DFT results

## ScTaS4 (P2/m), 2D sheet, layer count 1
HSE06+D3 results
theoretical band gap: 0.81 eV

## ScTi2Zn6 (P6/mmm)
PBEsol+DMFT results
theoretical band gap: 0.00 eV

## Ta2Mo4BC3 (Amm2)
hybrid DFT (HSE06) results
theoretical band gap: 0.00 eV

## Cu2CdSiSe3Te (Cm), (010) face, 12.3 Å slab
rev-vdW-DF2 results
theoretical band gap: 0.93 eV